Simulation summary

magnesium grain boundary diffusion in fcc aluminum at the Σ9 (221)[1-10] symmetric tilt GB by DFT-r2SCAN (remark: this method missed its lab check) -> activation energy for migration of the Mg–vacancy pair on Al sites along [11-4] 0.96 eV, activation energy for migration of the Mg interstitial or interstitialcy along [1-10] 0.55 eV, activation energy for migration of the Mg interstitial or interstitialcy along [11-4] 0.87 eV